Simulation summary

Q: What does DFT-PBEsol give for RuTaW2 (F-43m)?
A: The density of states within about 0.2 eV of the Fermi level is 0.743 states/eV per atom, the shear modulus (Hill average) is 123.5 GPa, the Young's modulus (Hill average) is 325.3 GPa, the elastic constant C11 is 456.6 GPa, the elastic constant C12 is 216.2 GPa and the elastic constant C44 is 125.8 GPa.

Q: What does PBEsol+SOC give for Ir3Mg (Imm2)?
A: The density of states within about 0.2 eV of the Fermi level is 0.534 states/eV per atom and the mean Fermi velocity is 4.702 10⁵ m/s.

Q: What does HSEsol give for GaMnRh2 (Fm-3m)?
A: The density of states within about 0.2 eV of the Fermi level is 0.285 states/eV per atom, the spin polarisation near the Fermi level is 13.75 % and the largest spin moment on one atom is 4.157 μB.

Task: estimate the HSEsol+SOC result for AlHfS (P4/nmm).
Answer: density of states within about 0.2 eV of the Fermi level 0.197 states/eV per atom